Calculated properties

Calculations on gaseous RuCpEt (name: (cyclopentadienyl)(ethyl)ruthenium) with ωB97M-V without VV10//ωB97X-D3(BJ) yield a dipole moment of 0.87 D.
Calculations on gas-phase negative ion formation via e⁻ + CFClBr₂ → CFClBr⁻ + Br with ωB97M-V//ωB97X-D3(BJ) (remark: not checked against measurements) yield a thermochemical threshold E_th(0 K) of 0.27 eV.
Calculations on the reaction Ru(dmbd)(CO)3 → Ru(dmbd)(CO)2* + CO (Ru(dmbd)(CO)3 = tricarbonyl(2,3-dimethylbutadiene)ruthenium) on amorphous HfO2 with 6.7 OH per nm² (1.19 nm² cell, gas at 10 Pa) with transition-state theory on optB88-vdW//r2SCAN+rVV10 (remark: r2SCAN+rVV10 missed its lab check on sticking probabilities; one patch of a glass that a learned potential made; other bonds change too; the saddle may be that of another motion) yield an Arrhenius activation energy of the reaction from the adsorbed state at 250 °C of 1.70 eV, a log10(k/s⁻¹) from the adsorbed state at 250 °C of -3.2, a log10 of the backward rate constant (s⁻¹) at 250 °C of 9.3 and a log10 of the reaction probability per surface collision at 250 °C of -11.1.
Calculations on an extra Ru atom in borosilicate glass with four B to 15 Si (mean over cells' lowest sites) with PBEsol on r2SCAN geometries (remark: not checked against measurements; the glass is a bond-switching model; this method may prefer other sites) yield a (+/2+) level relative to the valence band maximum of 1.20 eV.
Calculations on an In atom (neighbours O at 2.04, 2.04, 2.05 and 2.07 Å; nearest metal Zn at 3.21 Å; 3.02 Å from the defect) at an O vacancy (charge +1; the missing O was bonded to 2 In and 1 Ga; nearest metals In at 2.3 Å, In at 2.4 Å, Ga at 2.9 Å, In at 3.0 Å and Zn at 3.4 Å) in non-crystalline In–Ga–Zn oxide with [In]:[Ga]:[Zn] = 2:3:1 with r2SCAN meta-GGA (remark: not checked against measurements; a learned potential made the glass; it may ionize in a larger cell; this method's Ga and In couplings were 30 to 70% too small in two measured radicals; the isotropic part lacks core polarization; this form is never the stable one in HSE06) yield a ¹¹⁵In isotropic hyperfine coupling constant of 185 MHz, a ¹¹⁵In hyperfine coupling tensor principal component (smallest in magnitude) of 183 MHz, a ¹¹⁵In hyperfine coupling tensor principal component (intermediate in magnitude) of 184 MHz and a ¹¹⁵In hyperfine coupling tensor principal component (largest in magnitude) of 187 MHz.
Calculations on a Zn atom (bonded to 4 O; 3.31 Å from the defect) at interstitial H (charge +1; as a hydroxyl; nearest metals Zn at 2.5 Å, Zn at 2.6 Å, In at 2.7 Å, In at 3.0 Å and Zn at 3.3 Å) in amorphous In-Ga-Zn oxide (In:Ga:Zn = 5:1:6) with HSE06 on r2SCAN geometries (remark: such values missed their lab check; a learned potential made the glass) yield a ⁶⁷Zn C_Q of -21.4 MHz.
Calculations on a Naᵢ center in tetragonal SnO (with the pure elements as reservoirs) with HSE06 hybrid DFT (remark: an unsure finite-size correction; a lower state may be missing; not checked against measurements) yield a formation energy with the Fermi level at midgap of 1.29 eV, a lowest-formation-energy charge state at midgap of 1 e and a charge-state +1 formation energy (E_F at the VB maximum) of 1.12 eV.
With r2SCAN+rVV10, we obtain for the etch step (*GeCl)(*Si)2SiCl + HCl(g) → (*Si)2SiCl2 + *GeHCl (HCl breaking the Si-Ge dimer bond) on Si0.5Ge0.5(100)-(2×1), with one Cl on each dimer atom (at the Si that starts bonded to Cl at 2.05, Si at 2.34, Si at 2.36 and Ge at 2.47 Å, whose 2.47 Å bond breaks, 1.22 nm² cell) (remark: one random arrangement of the alloy) a Si-Cl distance at the transition state (a bond that the reaction forms) of 2.32 Å, a Ge-H distance at the transition state (a bond that the reaction forms) of 1.96 Å, a scissile Cl–H bond length in the transition structure of 1.42 angstrom, a scissile Si–Ge bond length in the transition structure of 3.00 angstrom and a lower bound on the magnitude of the TS imaginary frequency of 775 1/cm.